First-principles data

When hexagonal lanthanum oxysulfide is calculated with strained cells' stresses (r2SCAN), the input longitudinal modulus for the AMSET calculation is 175 GPa.
When monoclinic Sb₂AsS₂ in C2/m, monoclinic is calculated with strained cells' stresses (r2SCAN+rVV10), the input longitudinal modulus for the AMSET calculation is 63 GPa.
When kesterite Ag₂ZnSnTe₄ is calculated with strained cells' stresses (r2SCAN+rVV10), the input longitudinal modulus for the AMSET calculation is 67 GPa.
We ran strained cells' stresses (r2SCAN+rVV10) on tetragonal ordered Mg₀.₅Cd₀.₅SnP₂ in I4̄, tetragonal and found that its input longitudinal modulus for the AMSET calculation is 106 GPa.
We ran strained cells' stresses (r2SCAN+rVV10) on rhombohedral NaInSe₂ in R3̄m, rhombohedral (temperature: 300, carriers: electrons, doping: 19) and found that its input longitudinal modulus for the AMSET calculation is 84 GPa.
When rhombohedral BiCdO₃ in R3, rhombohedral is calculated with strained cells' stresses (r2SCAN), the input longitudinal modulus for the AMSET calculation is 167 GPa.
When monoclinic Tl₂HfTe₃ in P2₁/m, monoclinic is calculated with strained cells' stresses (r2SCAN+rVV10), the input longitudinal modulus for the AMSET calculation is 53 GPa.
We ran strained cells' stresses (r2SCAN+rVV10) on rhombohedral SnP₂Se₆ in R3, rhombohedral and found that its input longitudinal modulus for the AMSET calculation is 42 GPa.
We ran strained cells' stresses (r2SCAN) on orthorhombic Nb₂Ni₃Se₈ in Pbam, orthorhombic (temperature: 300, bands: hse06, carriers: electrons, doping: 19) and found that its input longitudinal modulus for the AMSET calculation is 65 GPa.
We ran strained cells' stresses (r2SCAN) on rhombohedral ordered Cs₀.₅Na₀.₅GaH₄ in R3̄, rhombohedral and found that its input longitudinal modulus for the AMSET calculation is 19 GPa.
We ran strained cells' stresses (r2SCAN+rVV10) on Sn2SeS in Pmc21 (temperature: 600, bands: hse06, carriers: electrons, doping: 19) and found that its input longitudinal modulus for the AMSET calculation is 59 GPa.
When triclinic Nb₂S₉ in P1̄, triclinic is calculated with strained cells' stresses (r2SCAN+rVV10), the input longitudinal modulus for the AMSET calculation is 37 GPa.
We ran strained cells' stresses (r2SCAN+rVV10) on tetragonal ordered CuIn₀.₅Ga₀.₅Te₂ in I4̄, tetragonal and found that its input longitudinal modulus for the AMSET calculation is 87 GPa.
When Mg2SeS in R-3m (temperature: 600, bands: hse06, carriers: electrons, doping: 19) is calculated with strained cells' stresses (r2SCAN+rVV10), the input longitudinal modulus for the AMSET calculation is 144 GPa.
We ran strained cells' stresses (r2SCAN+rVV10) on zinc-blende ZnS in F4̄3m, cubic (temperature: 600, bands: hse06, carriers: electrons, doping: 19) and found that its input longitudinal modulus for the AMSET calculation is 129 GPa.
When orthorhombic BaLu₂O₄ in Pnma, orthorhombic is calculated with strained cells' stresses (r2SCAN), the input longitudinal modulus for the AMSET calculation is 230 GPa.
When Zn4TeS3 in Pmn21 is calculated with strained cells' stresses (r2SCAN+rVV10), the input longitudinal modulus for the AMSET calculation is 114 GPa.
When tetragonal ordered MgSe₀.₂S₀.₈ in I4/mmm, tetragonal is calculated with strained cells' stresses (r2SCAN), the input longitudinal modulus for the AMSET calculation is 149 GPa.
When chalcopyrite ZnSnAs2 in I-42d (temperature: 300, bands: hse06, carriers: electrons, doping: 19) is calculated with strained cells' stresses (r2SCAN), the input longitudinal modulus for the AMSET calculation is 110 GPa.
We ran strained cells' stresses (r2SCAN+rVV10) on monoclinic Bi₂AsS₂ in C2/m, monoclinic (temperature: 600, carriers: electrons, doping: 19) and found that its input longitudinal modulus for the AMSET calculation is 69 GPa.
When tetragonal zinc antimonite in P4₂/mbc, tetragonal is calculated with strained cells' stresses (r2SCAN), the input longitudinal modulus for the AMSET calculation is 78 GPa.
We ran strained cells' stresses (r2SCAN+rVV10) on cubic ordered GaSb₀.₂₅As₀.₇₅ in P4̄3m, cubic and found that its input longitudinal modulus for the AMSET calculation is 127 GPa.
When MgSn(BO3)2 in R-3 is calculated with strained cells' stresses (r2SCAN+rVV10), the input longitudinal modulus for the AMSET calculation is 284 GPa.
When Sc3InS6 in C2/c (temperature: 600, bands: hse06, carriers: holes, doping: 19) is calculated with strained cells' stresses (r2SCAN+rVV10), the input longitudinal modulus for the AMSET calculation is 108 GPa.
We ran strained cells' stresses (r2SCAN) on trigonal ordered AgIn₀.₅Al₀.₅O₂ in P3̄m1, trigonal and found that its input longitudinal modulus for the AMSET calculation is 196 GPa.
We ran strained cells' stresses (r2SCAN) on AgMg2AlSe4 in I-42m and found that its input longitudinal modulus for the AMSET calculation is 77 GPa.
When rhombohedral ZnAlAsSe in R3m, rhombohedral is calculated with strained cells' stresses (r2SCAN), the input longitudinal modulus for the AMSET calculation is 120 GPa.
We ran strained cells' stresses (r2SCAN) on hexagonal Y₂CSe in P6₃/mmc, hexagonal (temperature: 600, bands: hse06, carriers: electrons, doping: 19) and found that its input longitudinal modulus for the AMSET calculation is 200 GPa.
We ran strained cells' stresses (r2SCAN+rVV10) on OsSbTe in P21/c and found that its input longitudinal modulus for the AMSET calculation is 251 GPa.
When monoclinic Li₂Sn₂Se₃ in C2/m, monoclinic is calculated with strained cells' stresses (r2SCAN+rVV10), the input longitudinal modulus for the AMSET calculation is 52 GPa.
When tetragonal BeGeP₂ in I4̄2d, tetragonal (temperature: 300, bands: hse06, carriers: holes, doping: 19) is calculated with strained cells' stresses (r2SCAN), the input longitudinal modulus for the AMSET calculation is 186 GPa.
We ran strained cells' stresses (r2SCAN) on monoclinic ScVO₂(TeO₃)₂ in P2₁/c, monoclinic and found that its input longitudinal modulus for the AMSET calculation is 73 GPa.